Within DFT-HSE06, AgCuBa2N in P4/mmm is found to have a calculated band gap of 0.0 eV.
InPd3Mg2 in R-3m was studied in MS-B86bl, where its formation energy equals -0.5 eV/atom.
zincblende SiGe (at 1.5 GPa) was studied in AM05, where its calculated smallest direct gap equals 1.829 eV.
Within PET-MAD-S 1.6 (machine-learned potential), GaCuPdIr in F-43m (under biaxial strain of +1% in the (001) plane) is found to have an energy relative to the unstrained cell of 1.400 meV/atom and a mean in-plane stress, positive in tension of 1.767 GPa.